Simulation summary

| compound | space group | method | result |
|---|---|---|---|
| C15H13Cl2NO2 | P-1 | r2SCAN+rVV10 | E_form -0.17 eV atom⁻¹ |
| Ag2ScF5 | Pnma | DFT-r2SCAN | B/G ratio 3.84; longitudinal sound velocity 4.11 km s⁻¹; vt 1.81 km s⁻¹; mean acoustic wave velocity 2.04 km s⁻¹; Debye temperature TD 258 K; κ_min 0.78 W m⁻¹ K⁻¹ |
| CaPtSi3 | I4mm | DFT-r2SCAN | N_3d(EF) of Ca in states/(eV·Ca atom) 0.14; N_5d(EF) of Pt in states/(eV·Pt atom) 0.17; N_3p(EF) of Si in states/(eV·Si atom) 0.26 |
| C13H15N5O2S | P-1 | r2SCAN+rVV10 | ΔE_hull 183 meV atom⁻¹; crystal binding energy relative to isolated atoms 4.84 eV atom⁻¹; volumetric mass density 1.49 g/cc |
| Bi11Co2O20 | P1 | r2SCAN+U | single-crystal elastic constant C24 -4.7 GPa; single-crystal elastic constant C25 -2.0 GPa; single-crystal elastic constant C26 0.5 GPa; single-crystal elastic constant C34 -4.8 GPa; single-crystal elastic constant C35 2.3 GPa; single-crystal elastic constant C36 -10.8 GPa |
| MnGeO4 | I4_1md | r2SCAN+U | ΔE_hull 1 meV atom⁻¹; volumetric mass density 5.70 g/cc |
| Ba3Pd3Cu | C2/m | DFT-r2SCAN | atomic volume 28.1 Å3/atom |
| Ti2Ta2Rh | I4/mmm | DFT-r2SCAN | small-sphere absorption in water over the 400–700 nm range 15 μm²/μm³; small-sphere absorption in water over the 700–1350 nm range 3.5 μm²/μm³ |
| Y3SbTe2 | P-3m1 | r2SCAN+rVV10 | 4d-projected electron count per Y site in the occupied bands 2.2; 5s-projected electron count per Sb site in the occupied bands 1.5; occupied Sb 5s band center relative to the Fermi level -10.03 eV; 5p-projected electron count per Sb site in the occupied bands 3.9; occupied Sb 5p band center relative to the Fermi level -3.09 eV; 5s-projected electron count per Te site in the occupied bands 1.6 |
| CrH2 (chromium dihydride) | I4/mmm | DFT-r2SCAN | small-sphere absorption in water over the 400–700 nm range 18 μm²/μm³; small-sphere absorption in water over the 700–1350 nm range 5.5 μm²/μm³ |
| Y3Fe2Si3 | Cmcm | DFT-r2SCAN | volume scaling exponent of the magnetic moment 1.17; bulk modulus 91.7 GPa |
| BaPd2GeAs | I4/mmm | DFT-r2SCAN | average Ba Bader charge 1.30 e; average Pd Bader charge -0.45 e; average Ge Bader charge 0.07 e; average As Bader charge -0.46 e |
| BiMn3(BO3)4 | C2 | r2SCAN+U | hole effective mass at 4° from the c axis 1.5 m₀; hole effective mass along the b axis 9.2 m₀; hole effective mass at 4° from the normal to the bc plane 12 m₀ |
| Sc2SnAs | Cmcm | DFT-r2SCAN | interband ε2 averaged over 800–2500 nm 15 |
| K3HF2 | Immm | r2SCAN shifted to the HSE06 gap | photon energy hν at the 1 per micron onset of direct absorption 5.95 eV; calculated blueshift of the absorption onset from the bandgap 0.58 eV; photon energy hν at the 10 per micron onset of direct absorption 6.10 eV; coefficient of direct absorption for 589 nm light 0.00 per μm; ideal PCE at 0.5 μm absorber thickness (direct transitions only) 0.0 % |
| Pd5In2Bi | I4/mmm | DFT-r2SCAN | E_form -0.40 eV atom⁻¹ |
| Sc2Zr2BiAs | I4mm | DFT-r2SCAN | CIE L* 73; CIELAB a* 2; b* value 7; C* value in CIELAB color space 7 |
| Mn2Zn | I4/mmm | DFT-r2SCAN | single-crystal elastic constant C11 118 GPa; single-crystal elastic constant C12 92.7 GPa; single-crystal elastic constant C13 61.3 GPa; single-crystal elastic constant C33 94.1 GPa; single-crystal elastic constant C44 95.0 GPa; single-crystal elastic constant C66 108 GPa |
| Sr2MnPt3Sn4 | P-4m2 | DFT-r2SCAN | 5p-projected electron count per Sn site in the occupied bands 3.1; occupied Sn 5p band center relative to the Fermi level -2.99 eV |
| Pd3Au2Bi | P-3m1 | DFT-r2SCAN | 4d-projected electron count per Pd site in the occupied bands 9.4; occupied Pd 4d band center relative to the Fermi level -2.65 eV; 5d-projected electron count per Au site in the occupied bands 9.7; occupied Au 5d band center relative to the Fermi level -4.11 eV; 6s-projected electron count per Bi site in the occupied bands 1.8; occupied Bi 6s band center relative to the Fermi level -11.17 eV |
| ErPtSi | Pnma | DFT-r2SCAN | N_5d(EF) of Er in states/(eV·Er atom) 0.46; N_5d(EF) of Pt in states/(eV·Pt atom) 0.22; N_3p(EF) of Si in states/(eV·Si atom) 0.35 |
| MnAlCl6 | C2 | r2SCAN+U+rVV10 | conduction-band mass along the layers 2.7 m₀; m*_DOS (electrons) 2.4 m₀; electron effective density of states (Nc) at 300 K 9e+19 cm⁻³; gap to the next-higher conduction band in the same spin channel 4.95 eV; energy of the opposite-spin conduction band minimum above the CBM 2.69 eV; effective hole mass 2.8 m₀ |
| LaYPd2As2 | P-3m1 | DFT-r2SCAN | 5d-projected electron count per La site in the occupied bands 2.0; occupied La 5d band center relative to the Fermi level -3.26 eV; 4f-projected electron count per La site in the occupied bands 0.2; occupied La 4f band center relative to the Fermi level -2.33 eV; 4d-projected electron count per Y site in the occupied bands 1.9; occupied Y 4d band center relative to the Fermi level -3.37 eV |
| C7H10CuF6NS2 | C2/c | r2SCAN+rVV10 | CBM effective mass 8.20 m₀ |